Calculated properties

- zinc-blende ZnTe, Ta on the Zn site: r2SCAN+rVV10 with HSE06 band edges (remark: spin-orbit coupling matters here, and is left out; less sure for a partly filled d or f shell; a charge may not be stable) transition level above valence band (+2/+1) 0.24 eV, transition level below conduction band (+2/+1) 2.08 eV, transition level above valence band (+1/0) 1.67 eV, transition level below conduction band (+1/0) 0.66 eV, transition level above valence band (0/-1) 1.90 eV, transition level below conduction band (0/-1) 0.42 eV
- baddeleyite-type hafnium(IV) oxide, vanadium on the Hf site: DD-RSH-CAM (remark: less sure for a partly filled d or f shell; this method missed its lab check) transition level above valence band (+1/0) 1.76 eV, transition level below conduction band (+1/0) 5.02 eV, transition level above valence band (0/-1) 2.56 eV, transition level below conduction band (0/-1) 4.22 eV, transition level above valence band (-1/-2) 5.26 eV, transition level below conduction band (-1/-2) 1.52 eV
- β-gallium sesquioxide in C2/m, No. 12, Ga-site vacancy, Ga site surrounded by 4 O atoms averaging 1.84 Å away, m_tot(q = +1) = 2 μB, m_tot(q = 0) = 1 μB: DD-r2SCAN (remark: the same atoms are lower as another defect; one charge is never the lowest (negative U)) transition level above valence band (+1/0) 2.55 eV, transition level below conduction band (+1/0) 3.00 eV
- β-trisilicon tetranitride, Ta on the Si site, μ_tot(q = +1) = 0 μB, μ_tot(q = 0) = 1 μB: HISS (remark: this method missed its lab check) transition level above valence band (+1/0) 3.50 eV, transition level below conduction band (+1/0) 3.12 eV
- an extra La atom in hydrogenated amorphous silicon nitride (SiN:H) with 20% H, mean over cells' lowest sites: HSE06 on r2SCAN geometries (remark: not checked against measurements; the glass is a bond-switching model; charge or spin leaves the guest in some cells; the guest binds to a flaw of the glass in some cells) transition level above valence band (+1/0) 3.81 eV
- ceria (ceric oxide), H interstitial: r2SCAN with HSE06 band edges + a polaron self-interaction correction (remark: r2SCAN misplaces the host's 4f levels; a charge may not be stable; the host's gap may be too narrow; not checked against measurements) transition level above valence band (+1/0) 3.11 eV, transition level below conduction band (+1/0) 0.51 eV
- W vacancy in free-standing monolayer 2H-WSe2 under 2% biaxial tensile strain: r2SCAN+rVV10 (remark: such values missed their lab check) transition level above valence band (-1/-2) 1.75 eV, transition level below conduction band (-1/-2) -0.29 eV, transition level relative to the vacuum level (-1/-2) -3.69 eV
- anatase TiO2 in I41/amd, Se on O's site: r2SCAN with HSE06 band edges (remark: an unsure finite-size correction; the host's gap is unsure) transition level above valence band (+6/+2) 2.27 eV, transition level below conduction band (+6/+2) 1.36 eV
- zinc-blende indium monoarsenide in F-43m, No. 216, Li on the In site: r2SCAN+rVV10 with HSE06 band edges + a hydrogenic model with r2SCAN's band mass (remark: spin-orbit coupling matters here, and is left out; this method missed its lab check) transition level above valence band (0/-1) 0.02 eV, transition level below conduction band (0/-1) 0.40 eV, transition level above valence band (-1/-2) 0.09 eV, transition level below conduction band (-1/-2) 0.33 eV
- Sc substitutional at the Mo site of freestanding single-layer 2H-MoS2: rev-vdW-DF2 (remark: such values missed their lab check) transition level above valence band (+1/0) -0.14 eV, transition level below conduction band (+1/0) 1.87 eV, transition level relative to the vacuum level (+1/0) -6.30 eV, transition level above valence band (0/-1) 0.68 eV, transition level below conduction band (0/-1) 1.04 eV, transition level relative to the vacuum level (0/-1) -5.48 eV
- extra La atom in amorphous fluorosilicate glass (SiOF) with 7% F, ensemble mean over amorphous models, lowest-energy site in each: r2SCAN meta-GGA (remark: not checked against measurements; the glass is a bond-switching model) transition level above valence band (+3/+1) 2.36 eV, transition level above valence band (+1/0) 5.14 eV
- isolated K adatom on an unsupported 1T-PtS2 monolayer: dielectric-dependent range-separated hybrid r2SCAN (remark: the defect holds the carrier little better than the perfect sheet does; such values missed their lab check) transition level above valence band (0/-1) 3.00 eV, transition level below conduction band (0/-1) 0.16 eV, transition level relative to the vacuum level (0/-1) -4.27 eV